- tetragonal Mg4SiGeO8 (#82): DFT (PBEsol) electron effective mass m* 0.38 m0
- monoclinic FeRbTe2 (#15): MACE-MPA-0 (machine-learned potential) average volume per atom 35.1 Å^3/atom
- HfZrCo4 (F-43m): HSEsol average DOS within approximately ±0.2 eV of the Fermi level 0.823 states/eV per atom
- rhombohedral Al4In3P4As3 (#160), at 2 GPa: hybrid DFT (HSE06) average volume per atom 23.1 Å^3/atom
- RhAg4 (I4/m), -2.4% uniaxial strain along [001]: DFT (r2SCAN) frequency of the lowest Γ-point optical mode (negative values denote imaginary frequencies) 106.1 cm^-1
- trigonal Zn2Au2Ba3As4 (#164): DFT (PBEsol) (remark: without LO-TO splitting) maximum zone-center phonon frequency (no LO-TO splitting) 192 cm^-1
- orthorhombic PtRh3Ir2Ti2 (#69): hybrid DFT (HSE06) average volume per atom 14.0 Å^3/atom
- tetragonal In4GeSb2S (#121): DFT (LDA) formation enthalpy -0.15 eV/atom
- Sr3InO (Pm-3m), +2% biaxial strain in the (001) plane: AM05 average DOS within approximately ±0.2 eV of the Fermi level 0.891 states/eV per atom, strain energy per atom 1.420 meV per atom, mean biaxial stress (tension positive) 0.571 GPa
- orthorhombic Rh5Ti (#65), -2% uniaxial strain along [001]: DFT (r2SCAN) a-axis lattice constant 3.833 Å, b-axis length 11.56 Å, lattice constant c 3.738 Å, density 11.27 g/cm3, mean nearest-neighbour (NN) spacing 2.672 Å, shortest bond length from Ti to its first coordination sphere 2.677 Å
- CsCuC2 (P4/mmm): SG4 electron effective mass m* 0.45 m0
- tetragonal NbKRb2O4 (#121): DFT (r2SCAN) average volume per atom 23.5 Å^3/atom
- cubic InIrFeZr (#216): DFT (PBEsol) frequency of the lowest Γ-point optical mode (negative values denote imaginary frequencies) 172.7 cm^-1
- Mo3Pd (Pm-3n): HSE12s+SOC average DOS within approximately ±0.2 eV of the Fermi level 0.732 states/eV per atom
- tetragonal TaTlK2Se4 (#121), -2.4% biaxial strain in the (001) plane: DFT (r2SCAN) (001) out-of-plane strain 0.695 %
- tetragonal PbSi4C5 (#82): DFT (PBEsol) long-wavelength index of refraction (isotropic average) 2.938, signed birefringence (nε − nω) 0.020